| Compound | Symmetry | Case | Method | Remark | Result |
|---|---|---|---|---|---|
| monoclinic CdCu2S2SiTe2 | C2, monoclinic | chlorine atom occupying a tellurium lattice site, 1 in every 8 substituted | r2SCAN | doubtful | substitution energy 0.42 eV |
| tetragonal LaMg2Pd2(100) surface | I4/mmm, tetragonal | 4.1 Å thick film | HSE06 | doubtful: it includes the strain energy of another functional's geometry | surface energy 0.98 J/m² |
| 2H-niobium(IV) selenide | - | scandium atom occupying a niobium lattice site, 25% Sc-doped | rVV10 | - | density of states within about 0.4 eV of the Fermi level 0.806 states/eV per atom |
| scheelite-type zirconium orthogermanate | - | - | LDA | doubtful: it includes the strain energy of another functional's geometry | formation energy -2.95 eV per atom |
| orthorhombic AgCaSb(010) surface | Pnma, orthorhombic | 9.1 Å thick film | HSE12 | - | ionization potential 3.96 eV |
| orthorhombic Al3CoIrNi(010) surface | Amm2, orthorhombic | 8.2 Å thick film | PBEsol | - | surface energy 1.94 J/m² |
| monoclinic Pb5S4SeSnTe | Pm, monoclinic | - | PBEsol | - | volume 27.3 Å³ per atom |
| hexagonal CoIr2Sc3Sn3 | P-62m, hexagonal | titanium atom occupying a scandium lattice site, 1 in every 9 substituted | r2SCAN | - | lattice constant a 7.548 Å; lattice constant c 3.257 Å; mean distance from the doped site to its 13 nearest neighbours 2.986 Å; change in volume per atom -1.067 % |
| tetragonal GeHg2P4Sn | I-4, tetragonal | - | MACE-MPA-0+D3(BJ) (machine-learned potential) | - | volume 23.6 Å³ per atom |
| hexagonal In3ScZr3(0001) surface | P63/m, hexagonal | 7.3 Å thick film | r2SCAN+rVV10 | - | work function 4.13 eV |
| rhombohedral GeMn3Nb2 | R-3m, rhombohedral | neutral germanium vacancy, 24-atom cell, chemical potentials of the pure elements | revTPSS | doubtful: it includes the strain energy of another functional's geometry | formation energy 4.85 eV |
| tetragonal EuGe3Pd(100) surface | I4mm, tetragonal | 8.9 Å thick film | r2SCAN | - | density of states within about 0.2 eV of the Fermi level 0.657 states/eV per atom; largest spin moment on one atom 6.870 μB |
| Cd3Zn2SeTe4 | Imm2 | (010) surface, 8.8 Å film | SOGGA | - | ionization potential 5.17 eV |
| tetragonal N2Ti5V3 | I4/mmm, tetragonal | - | HSE06 | - | computed band gap 0.00 eV |
| orthorhombic Br10Rb3S2Ta2Tl | Pmm2, orthorhombic | - | PBEsol | - | formation energy -1.32 eV per atom |
| trigonal CHf6N | P312, trigonal | - | HSE12 | - | density of states within about 0.4 eV of the Fermi level 0.354 states/eV per atom |
| tetragonal KRb3S2 | P-4m2, tetragonal | bismuth atom occupying a sulfur lattice site, 1 in every 8 substituted | TASK | - | net spin moment of the cell 1 μB |
| TaCuGaAl | Pmmm | - | HISS | - | density of states within about 0.4 eV of the Fermi level 0.182 states/eV per atom |
| rhombohedral Al5As4In2P3 | R3m, rhombohedral | antimony atom occupying an arsenic lattice site (site 3 of 4), 1 in every 12 substituted | PBEsol | doubtful: it relaxed to a cell whose proportions differ from the given one's by over 8% | substitution energy 0.69 eV |
| tetragonal As4CdGa2Si | I-42m, tetragonal | - | HSE06 | - | density 5.144 g/cm³; mean distance to the nearest neighbour 2.419 Å; lattice constant a 5.783 Å; lattice constant c 11.19 Å; mean distance from Ga to its 4 nearest neighbours 2.473 Å |
| rhombohedral Al8C3N4 | R-3m, rhombohedral | bromine atom occupying a nitrogen lattice site (site 2 of 2), 25% Br-doped | revTPSS | - | density of states within about 0.4 eV of the Fermi level 0.124 states/eV per atom |
| tetragonal Cu3PdPt2 | P4/mmm, tetragonal | - | PET-OMat-S (machine-learned potential) | - | volume 13.7 Å³ per atom |
| CaMnF6 | C2/m | (010) surface, 14.3 Å film | r2SCAN | - | electron affinity 6.08 eV |
| monoclinic OS2Yb2(010) surface | P21/c, monoclinic | 10.0 Å thick film | PBEsol | 4f levels left out | ionization potential 5.81 eV |
| monoclinic IrPTe | P21/c, monoclinic | - | PBEsol | - | lowest optical phonon at the zone centre (negative if imaginary) 99.72 cm⁻¹ |
| tetragonal Au2MgSc3 | P4/mmm, tetragonal | neutral gold on the scandium site (14-fold site), 54-atom cell, chemical potentials of the pure elements | vdW-DF-C09 | doubtful: it includes the strain energy of another functional's geometry | formation energy 0.35 eV |
| triclinic CuLi5O4(100) surface | P-1, triclinic | 6.6 Å thick film | r2SCAN+D3(BJ) | - | surface energy 0.94 J/m² |
| orthorhombic SnTaW2 | Ama2, orthorhombic | - | r2SCAN | - | volume 17.2 Å³ per atom |
| rhombohedral F3Na3O3W | R3, rhombohedral | neutral sodium vacancy (site 2 of 3), periodic cell with 30 atoms | PBEsol | - | net spin moment of the cell 0.954 μB; largest spin moment on one atom 0.152 μB |
| monoclinic BrTe2ThTl(001) surface | P21/m, monoclinic | 9.1 Å thick film | r2SCAN | - | ionization potential 6.11 eV |
| orthorhombic GeMoZr(001) surface | Pnma, orthorhombic | 8.3 Å thick film | r2SCAN+SOC | doubtful: it includes the strain energy of another functional's geometry | surface energy 2.31 J/m² |
| orthorhombic NbSbZr | Pnma, orthorhombic | neutral niobium vacancy, 24-atom cell, chemical potentials of the pure elements | r2SCAN+D3(BJ)-ATM+SOC | doubtful: it includes the strain energy of another functional's geometry | formation energy 1.40 eV |